First-principles data

A (001) slab of V6Mo2Mn (No. 12) (18.9 Å film) was studied in DFT-r2SCAN, where its mean NN distance equals 2.466 angstrom, its slab thickness d between the centres of the outermost atoms equals 17.99 angstrom and its shortest interatomic distance equals 2.319 angstrom. Within HLE17, the As(Ge) defect in a sheet of GeSbTe3 (14.3% As) (remark: doubtful: the run may have ended in a false, metastable or unconverged electronic or spin state) is found to have a work function Φ of 6.17 eV.